clean Cu(111), reaction [C2F3O2]* + Ru(tmm)(CO)3 → [C2F3O2]Ru(tmm)(CO)2* + CO (Ru(tmm)(CO)3 = tricarbonyl(trimethylenemethane)ruthenium) at a full inhibitor layer of CF3COOH (bound by CF3COOH → C2O2F3* + ½ H2; 6.1 per nm²), in-plane cell area 1.48 nm², pressure of the gas 10 Pa | transition-state theory on rev-vdW-DF2//r²SCAN+rVV10 (remark: not checked against measurements; a higher saddle may lie on the way; a spectator ligand has slipped on or left its metal; with estimated vibrations) | log10 of the net rate per site in s⁻¹ at 150 °C, for this reaction in the absence of competing ones -31.2 | log10 of the net rate per site in s⁻¹ at 250 °C, for this reaction in the absence of competing ones -25.4 | log10 of the net rate per site in s⁻¹ at 350 °C, for this reaction in the absence of competing ones -21.4
surface reaction MoO2Cl2_ads + Si_ads → MoO2Cl_ads + SiCl_ads on Si-terminated Mo5Si3(110) | r²SCAN+rVV10//rev-vdW-DF2 (remark: this method puts whole depositions too far uphill) | energy of reaction with all species adsorbed separately -0.62 eV
an O vacancy with added 2 H near the interface of amorphous HfO2 on amorphous InGaZnO4, 5.7 Å into the amorphous HfO2 from interface 1 | HISS (remark: one site in one model; one charge is only metastable; the passivant doesn't stay bonded at the defect; includes a wider rearrangement of the stack; the same calculation in HSE06 missed its lab check) | defect level (+4/+2) above E_V of a-InGaZnO4 3.96 eV
product complex of the gas-phase abstraction NbH3Cp2 + OH → NbH2Cp2 + H2O, multiplicity = 2 | ωB97X-D3(BJ) | entropy difference ΔS vs. free reactants (298 K, 1 bar) -105.0 J/(mol K) | Hirshfeld charge of the first reactant fragment 0.17 e | net spin population (α − β) on the first reactant moiety 0.99
Ruddlesden-Popper Sr4Ti3O10 with 2 Al for Ti and 1 O vacancy in 2 formula units, lowest arrangement found, stress-free, space group Amm2, the ideal Ruddlesden-Popper cell's axes a ≤ b | PBEsol on r²SCAN+rVV10 geometries (remark: not checked against measurements) | mean Al Born charge Z* parallel to a 3.95 e | bb component of the Born effective charge tensor averaged over Al sites 3.95 e | avg. Al Born effective charge (BEC, cc component) 2.27 e | mean O Born charge Z* parallel to a -2.75 e | bb component of the Born effective charge tensor averaged over O sites -2.75 e | avg. O Born effective charge (BEC, cc component) -2.62 e
clean Co(0001), O atom (bonded to O, and to Co of the surface) of intact adsorbed O2, at a coverage of 1.19/nm² | RPBE ΔSCF on r²SCAN+rVV10 geometries (remark: at best metastable, as a reacted form is lower) | binding energy E_b of the oxygen 1s level with respect to the Fermi energy after calibration to one experimental line 530.03 eV
the gas-phase dissociation Hf(OMe)3(SMe) → Hf(OMe)3 + SMe | ωB97M-V//ωB97X-D3(BJ) (remark: not checked against measurements) | bond cleavage energy at 0 K 3.89 eV
gas-phase reaction Hf(OiPr)4 + HF → HfF(OiPr)3 + iPrOH | ωB97M-V//PBE0-D3(BJ) (remark: not checked against measurements; the reactants first form a complex; the barrier from the reactants' complex may be much higher) | enthalpy of activation at 298 K (one step, relative to separated reactants) -46.9 kJ mol⁻¹ | one-step Gibbs activation energy at 298 K and 1 bar with respect to the free reactants 4 kJ mol⁻¹ | one-step Gibbs activation energy at 500 K and 1 bar with respect to the free reactants 40 kJ mol⁻¹ | one-step Gibbs activation energy at 700 K and 1 bar with respect to the free reactants 75 kJ mol⁻¹
Hf0.5Zr0.5O2:(Sc,P) in the polar Pca2₁ phase, on 3.12% and 3.12% of cation sites respectively, cell and ions relaxed to zero stress, single Hf15Zr15ScPO64 SQS cell | DFT (LDA) (remark: not checked against measurements) | mean optical dielectric constant 5.25
clean amorphous InGaZnO4 with adsorbed SiH3(NiPr2), coverage 0.86 per nm², reacted: split into SiC6H16N (on Ga and O) and H (on Zn), 1 Si-H bond opened | r²SCAN+rVV10 (remark: not checked against measurements; one small patch, and a learned potential made the glass; other products may be lower) | reactive adsorption energy E_ads vs. gas-phase adsorbate (more negative = stronger binding) -3.06 eV
Ru substituting for Sc at the Σ5 (310)[001] symmetric tilt grain boundary in L1_2-Al3Sc, one impurity atom per 1.06 nm² | DFT-r2SCAN (remark: not checked against measurements) | effect of solute on work of separation, per solute atom, Rice-Wang (positive = cohesion-enhancing, negative = embrittling), ground-state solute site on either fracture surface -0.17 eV | change in the Griffith work of interfacial separation due to the solute (most stable site on either fracture surface) -0.03 J/m² | energy to transfer the solute from a substitutional site in bulk Al3Sc to its most stable site on either fracture surface -1.25 eV
substitutional Al on Ti sites at the (113) twin boundary of C54-TiSi2, Ti-site substitution at a distance of 3.5 Å from the boundary plane, 0.72 nm² per solute atom, lattice parameters ordered a < b < c | DFT-r2SCAN (remark: not checked against measurements) | segregation energy relative to a substitutional site in bulk TiSi2 (negative = favorable segregation) -0.26 eV
freestanding anatase-phase (I41/amd) TiO2 nanosheet with (110) faces and 13 cation layers, without adsorbed species | r²SCAN+rVV10 (remark: not checked against measurements) | mean cation–O bond length for 2-coordinate O at the surface 1.85 Å | average Bader charge on surface O atoms bonded to 2 cations -1.08 e | mean cation–O bond length for 3-coordinate O at the surface 1.95 Å | average Bader charge on surface O atoms bonded to 3 cations -1.17 e
isolated Mg⁰–Zn⁰ atom pair, most stable electronic state found within the spin-unrestricted approach | scalar-relativistic Hartree-Fock (remark: unlike r2SCAN's) | N_α − N_β at R = 0.8 Å 4 | N_α − N_β at R = 1.8 Å 2 | N_α − N_β at R = 2 Å 2
the reaction BBr* → B* + Br* on W(110) | rev-vdW-DF2 | B-Br bond length in the transition state (breaking bond) 2.32 Å | transition-state imaginary-mode wavenumber with immobile slab atoms, sign dropped 94 cm⁻¹ | net charge on the adsorbate at the saddle point (Bader partitioning) -0.94 e | E_ZPE(TS) − E_ZPE(IS) -0.01 eV
wurtzite ZnO (P63mc), Fe on Zn's site, charge +1, 5 unpaired electrons, no free-carrier scattering, 1e20 defects/cm³, 300 K, relaxation-time approximation | PBEsol (partly with r²SCAN force constants) + T-matrix and Boltzmann transport (remark: the same calculation in r2SCAN missed its lab check on dopants that give free carriers; the defect's scattering is probably a little low; leaves out scattering by the defect's spin or reorientation) | frequency below which phonons contribute 50% of κ_L 2.0 THz | phonon MFP Λ at κ_cum/κ_L = 50% 140 nm
monoclinic Ga2O3, point defect N(i), charge +1, spin 1, about Cs symmetry, nucleus: Ga with 4 O at 1.83 to 1.86 Å, 3.08 Å from the atom with the most spin | DD-PBE0 on HSE06 geometries (remark: the isotropic part lacks core polarization) | isotropic hyperfine parameter a(⁶⁹Ga) -4.49 MHz | Ga-69 dipolar hyperfine constant A_dip (A∥ = A_iso + 2A_dip) 0.35 MHz
monoclinic Zr7P4 (C2/m, no. 12), crystal structure from r²SCAN, cell edges b, c, a in order of increasing length | r²SCAN with spin–orbit coupling + Boltzmann transport with a constant mean free path (remark: not checked against measurements) | transverse orbital magnetoresistance Δρ/ρ at Bλ = 100 T nm (averaged over three axes) 3.9 % | transverse orbital magnetoresistance Δρ/ρ at Bλ = 1000 T nm (averaged over three axes) 92 % | ordinary (orbital) longitudinal magnetoresistance averaged over three axes at a field–mean-free-path product of 100 T nm 1.9 % | ordinary (orbital) longitudinal magnetoresistance averaged over three axes at a field–mean-free-path product of 1000 T nm 31 %
cubic diamond (C), point defect Ag(i) | DD-RSH-CAM (remark: a lower state may be missing; not converged with the cell's size; this method missed its lab check on levels) | zero-phonon line for electron capture in charge state +1 3.18 eV | Franck-Condon shift d_FC for capture of an electron by a center of charge +1 0.69 eV | mean phonon energy E_ph for capture of an electron by the +1 charge state 60 meV | classical activation energy for non-radiative electron capture by a centre of charge +1 2.24 eV | E_em (radiative e⁻ capture, initial charge +1) 2.49 eV | emission linewidth at 300 K for electron capture by the +1 charge state 0.53 eV
unsupported 6-cation-layer (001) slab cleaved from ferroelectric o-ZrO2 (Pca21), polar axis c, in-plane lattice relaxed, with areas as cut, with 1 × (OH⁻ added on the positive face and H⁺ added on the negative face) per 27 Å² cell | HSE06 on r²SCAN+rVV10 geometries (remark: not checked against measurements; rough, as the bare film leaves this phase) | formation energy per pair of surface charges from the clean film and H2O (negative when energetically favoured) 1.236 eV
gas-phase reaction Ir(acac)(chd) → Ir(acac) + chd, acac: acetylacetonato, chd: 1,3-cyclohexadiene | ωB97M-V//PBE0-D3(BJ) (remark: not checked against measurements) | reaction enthalpy for bond cleavage at 298 K 401.3 kJ mol⁻¹ | ΔG (298 K, 1 bar) 343 kJ mol⁻¹ | ΔG (500 K, 1 bar) 302 kJ mol⁻¹ | ΔG (700 K, 1 bar) 261 kJ mol⁻¹
Si(001)-2×1 with all other surface sites capped by H, band of the twist of SiH2 bonded to Cl and Si (one mode per cell) at the reacting site after the step SiH2Cl2(g) → SiH2Cl* + Cl* (at the two atoms of one dimer (bare Si and bare Si)), simulation cell of 2.4 nm² | DFT-PBEsol (remark: not checked against measurements; the product may have lower forms; rough, from few k-points) | in-plane infrared intensity I_x + I_y per cell 18 km/mol
gas-phase reaction Al(CH3)ClF → Al(CH3)Cl + F | rev-vdW-DF2//PBE0-D3(BJ) (remark: not checked against measurements) | 298 K enthalpy of reaction 658.0 kJ mol⁻¹
isolated F⁰–Nb⁰ atom pair, lowest electronic state found, relative to the separated-atom limit | scalar-relativistic MP2 (remark: not checked against measurements) | V(r = 1.3 Å) 4.718 eV | V(r = 1.4 Å) -0.137 eV | V(r = 1.5 Å) -2.973 eV